r2SCAN+rVV10 predicts that a surface Hf atom (bonded to 7 O; 2.0 Å below the adsorbate-free surface's top heavy atom) beside intact adsorbed Hf(NEtMe)4 on hydroxylated m-HfO2(-111) with 2.3 terminal OH, 2.3 bridging OH and 2.3 H2O per nm² (adsorbate coverage of 0.76 per nm²) (remark: at best metastable, as a reacted form is lower; a bond of the surface opens) has a shortest Hf–O bond of 2.05 Å and a distance from Hf to its farthest bonded O neighbor of 2.30 Å.